| Crystal | Space group | Case | Theory | Remark | Surface energy σ [J/m^2] |
|---|---|---|---|---|---|
| TiV4W | C2/m, monoclinic | (010) face | r²SCAN | - | 2.49 |
| Ca2MoO5 | C2 | (110) surface | r²SCAN | may be polar | 0.62 |
| Ag8Hg3PdSn4Se16 | Cm, monoclinic | (021) face | r2SCAN+rVV10 | - | 0.27 |
| AgSi15B8P8 | C2 | (22-3) surface | r²SCAN | - | 1.49 |
| Ga3SiCN3 | Pm, monoclinic | (013) face | r²SCAN | - | 2.19 |
| CaYAlO4 | R3m | (11-20) surface | r²SCAN | - | 0.72 |
| orthorhombic calcium titanate | - | (100) face | r²SCAN | - | 1.15 |
| Y3Pd2In3 | Cmcm | (021) surface | r²SCAN | - | 1.09 |
| AgCd2InS4 | Cm, monoclinic | (11-1) face | r2SCAN+rVV10 | - | 0.51 |
| Ag2HgSiSe2S2 | C2, monoclinic | (100) face | r²SCAN | may be polar | 0.77 |
| Gd8Ga7AlO24 | P-1, triclinic | (20-3) face | r²SCAN | - | 1.39 |
| Sc4Ge3 | I-43d, cubic | (411) face | r²SCAN | - | 1.55 |